crystal; space group; system; method; remark; result; experiment
LaGa2AlSb4; C2/m; -; MACE-MPA-0 (machine-learned potential); -; lowest optical phonon at the zone centre (negative if imaginary) -36.55 cm⁻¹; -
PbMg2Se4; I-42m; -; DFT (PBEsol); -; lowest optical phonon at the zone centre (negative if imaginary) 60.44 cm⁻¹; -
GaB2P3; P3m1; -; MACE-MPA-0 (machine-learned potential); -; lowest optical phonon at the zone centre (negative if imaginary) 102.6 cm⁻¹; -
ordered HgS0.5Te0.5; P3m1; -; GAM; -; lowest optical phonon at the zone centre (negative if imaginary) 14.30 cm⁻¹; -
SnCdPbS3; P3m1; +1.5% biaxial strain in the (0001) plane, other dimensions held; HSE06 hybrid DFT; -; lowest optical phonon at the zone centre (negative if imaginary) 14.76 cm⁻¹; -
AlPdPt2; Fmmm; -; MACE-MPA-0 (machine-learned potential); -; lowest optical phonon at the zone centre (negative if imaginary) 46.21 cm⁻¹; -
Ga5AlN2P4; P3m1; +0.8% biaxial strain in the (11-20) plane; PET-OMat-S+D3(BJ) (machine-learned potential); -; lowest optical phonon at the zone centre (negative if imaginary) 48.49 cm⁻¹; -
BaSeBr; Immm; -; r2SCAN meta-GGA; -; "lowest optical phonon at the zone centre (negative if imaginary) 46.99 cm⁻¹; mean lattice thermal conductivity at 300 K 1.858 W/(m K); mean lattice thermal conductivity at 300 K with a single isotope of each element 1.867 W/(m K)"; -
CdSbO2I; P21/m; -; AM05; -; lowest optical phonon at the zone centre (negative if imaginary) 50.99 cm⁻¹; -
CaLaPd; Cmcm; -; DFT (PBEsol); -; lowest optical phonon at the zone centre (negative if imaginary) 49.16 cm⁻¹; -
PtAg5; Pmmm; -; EAM (force field); -; lowest optical phonon at the zone centre (negative if imaginary) 50.26 cm⁻¹; -
ZnCo2Zr; Fm-3m; -; DFT (PBEsol); -; lowest optical phonon at the zone centre (negative if imaginary) 201.7 cm⁻¹; -
Zn2MgSe2Te; Imm2; -; DFT (PBEsol); -; lowest optical phonon at the zone centre (negative if imaginary) 51.46 cm⁻¹; -
GaIn3Y4Se2; Pm; +0.8% uniaxial strain along [010]; PET-OMat-S (machine-learned potential); -; lowest optical phonon at the zone centre (negative if imaginary) 59.43 cm⁻¹; -
LiNa2As9; C2/m; -; PET-OMat-S (machine-learned potential); -; lowest optical phonon at the zone centre (negative if imaginary) -64.20 cm⁻¹; -
OsNbP; F-43m; -; HSE06 hybrid DFT; -; lowest optical phonon at the zone centre (negative if imaginary) 242.7 cm⁻¹; -
TlGaMgSe2Te2; C2; +3% shear strain between [001] and [010]; PET-MAD-S 1.6 (machine-learned potential); -; lowest optical phonon at the zone centre (negative if imaginary) 54.70 cm⁻¹; -
YEu4Ba; P4/mmm; on the lattice of BaEu4Ca; r2SCAN meta-GGA; -; lowest optical phonon at the zone centre (negative if imaginary) 28.65 cm⁻¹; -
Ge2P2Te5; P-3m1; -; BEEF-vdW; -; lowest optical phonon at the zone centre (negative if imaginary) -116.0 cm⁻¹; -
Cr3Si; Pm-3n; -3.6% biaxial strain in the (110) plane; PET-OMat-S (machine-learned potential); -; lowest optical phonon at the zone centre (negative if imaginary) 214.7 cm⁻¹; -
CoSi; Immm; +3.38% shear strain between [010] and [001]; GFN1-xTB (tight binding); -; lowest optical phonon at the zone centre (negative if imaginary) 137.6 cm⁻¹; -
rhombohedral Se; R-3; at 4 GPa; rVV10; -; lowest optical phonon at the zone centre (negative if imaginary) 95.00 cm⁻¹; -
AlZnMgCa; F-43m; -; HSE06 hybrid DFT; -; lowest optical phonon at the zone centre (negative if imaginary) 113.8 cm⁻¹; -
Au5V; P4/mmm; -; DFT (PBEsol); "not the ground state; doubtful"; lowest optical phonon at the zone centre (negative if imaginary) 38.54 cm⁻¹; -
La4CuZn; P4/mmm; -; HSE06 hybrid DFT; -; lowest optical phonon at the zone centre (negative if imaginary) 38.13 cm⁻¹; -
post-perovskite MgGeO3; Cmcm; +1.5% uniaxial strain along [010]; r2SCAN meta-GGA; -; "lowest optical phonon at the zone centre (negative if imaginary) 121.5 cm⁻¹; mean electronic relative permittivity 3.654; long-wavelength refractive index (mean over directions) 1.912"; unstrained MgGeO3 (phase not stated): refractive index = 1.755 (at 589 nm, middle principal value)
MgPbSeS; I41md; on the lattice of MgCdSeS; r2SCAN meta-GGA; -; lowest optical phonon at the zone centre (negative if imaginary) 44.35 cm⁻¹; -
ordered Mo0.75W0.25O3; Cm; -2.4% biaxial strain in the (001) plane; r2SCAN meta-GGA; -; lowest optical phonon at the zone centre (negative if imaginary) -118.3 cm⁻¹; -
Mg2CaBN3; P63/mmc; -1% biaxial strain in the (0001) plane; MACE-MPA-0 (machine-learned potential); -; lowest optical phonon at the zone centre (negative if imaginary) 62.30 cm⁻¹; -
Zn5S2Te3; I-4m2; -; WC; -; lowest optical phonon at the zone centre (negative if imaginary) 36.33 cm⁻¹; -
CrBa2SbO6; Fm-3m; +1.5% biaxial strain in the (111) plane, other dimensions held; r2SCAN meta-GGA; -; lowest optical phonon at the zone centre (negative if imaginary) 123.8 cm⁻¹; -
SnIrCa; P4/nmm; -1.5% biaxial strain in the (001) plane; DFT (PBEsol); -; lowest optical phonon at the zone centre (negative if imaginary) 87.10 cm⁻¹; -